## YAuSi [P31m, no. 157], neutral vacancy on the Y sublattice, 27-atom supercell, referenced to the pure elements
PBEsol results
defect formation energy: 3.92 eV

## Zr10In3Bi3 [P-62m, no. 189], neutral interstitial N atom, 32-atom supercell, referenced to the pure elements
HSE06 results
remark: doubtful: it includes the strain energy of another functional's geometry
defect formation energy: -3.61 eV

## Pd2NiSe4 [Imma, no. 74], neutral Ni-on-Se antisite defect (next to 2 Ni and 2 Pd), 28-atom supercell, referenced to the pure elements
r2SCAN+rVV10 results
defect formation energy: 2.38 eV

## SnSi11 [C222, no. 21], neutral vacancy on the Sn sublattice, Si-rich case, periodic cell with 48 atoms
LDA results
remark: doubtful: it includes the strain energy of another functional's geometry
defect formation energy: 3.93 eV

## InNiSn [F-43m, no. 216], neutral In-on-Ni antisite defect, 24-atom supercell, referenced to the pure elements
WC results
defect formation energy: 1.59 eV

## Na2MnSiSe4 [P-4], neutral Mn-on-Na antisite (site 3 of 3), 32-atom cell, from the pure elements
PBEsol results
defect formation energy: 2.79 eV

## SnGe11 [C222, no. 21], neutral Ge self-interstitial, Sn-rich case, periodic cell with 24 atoms
r2SCAN results
remark: doubtful
defect formation energy: 3.85 eV

## Ca2AgAl7 [P4mm], neutral C interstitial, 40-atom cell, from the pure elements
PBEsol results
defect formation energy: 2.19 eV

## AuBiO2 [C2/m], neutral Bi vacancy, 32-atom cell, from the pure elements
r2SCAN results
defect formation energy: 4.42 eV

## CuSiF6 [P-1], neutral F interstitial, 32-atom cell, from the pure elements
SevenNet-l3i5 (machine-learned potential) results
defect formation energy: 1.07 eV

## In5Ga3Te3Se5 [P1, no. 1], neutral vacancy on the Te sublattice (site 3 of 3), 32-atom supercell, referenced to the pure elements
HSE06+D3(BJ) results
remark: doubtful: it includes the strain energy of another functional's geometry
defect formation energy: 2.40 eV

## InGa6AlN8 [P3m1], neutral Ga vacancy (site 1 of 6), 48-atom cell, from the pure elements
PET-OMat-S (machine-learned potential) results
defect formation energy: 6.98 eV